Computed values

As measured, AgTe (empressite, Pnma) has a density of 7.61 g/cm³. r²SCAN predicts that AgTe in P21/c has a calculated density of 7.19 g/cm^3, an energy relative to the most stable decomposition products of 44 meV per atom and a cohesion energy of 2.60 eV/atom. derived from G0W0@r²SCAN (with r²SCAN's spin-orbit coupling added) predicts that CsGeSiH in P3m1, no. 156 has a computed absolute offset from 1.7 eV of the G₀W₀ energy gap E_g including spin-orbit interaction of 0.42 eV. r²SCAN+rVV10 predicts that ThTe2S in P2_1/m, no. 11 has a magnetic moment per atom of 0.00 μB per atom. r²SCAN predicts that ZnInGaS4 in I-4, no. 82 (temperature: 300, doping: 19) has an electron conductivity effective mass at room temperature and a carrier concentration of 10¹⁹ cm⁻³ of 0.26 mₑ, an electron Fermi-surface complexity factor (carrier density 10¹⁹ cm⁻³, T = 300 K) of 0.9, a (S²σ)_max for electron doping along the highest-PF axis (CRTA, τ = 10 fs, T = 300 K) of 2.1 μW/(cm K²), a conductivity effective mass m*_c for 10¹⁹ cm⁻³ p-type doping at room temperature of 1.29 mₑ, a N_v*K* (p-type, 10¹⁹ cm⁻³, 300 K) of 6.1 and a maximum p-type power factor along the best axis at room temperature (τ = 10 fs) of 32.1 μW/(cm K²).